[r²SCAN with semicore states] amorphous InGaZnO4 cooled from the melt at 3 K/ps, O atom (bonded to 1 In and 3 Zn at 1.94 to 2.23 Å), pristine structure from quench run 8 (remark: such values missed their lab check; a learned potential made the glass): ¹⁷O quadrupolar coupling constant C_Q = -2.33 MHz